diffusion of the pair of substitutional Cl and a vacancy on Si sites along the Σ11 (113)[1-10] symmetric tilt grain boundary in fluorite CoSi2 | GGA-PBEsol (remark: not checked against measurements) | segregation energy referenced to the identical defect in bulk CoSi$_2$ (negative values favor segregation): -2.21 eV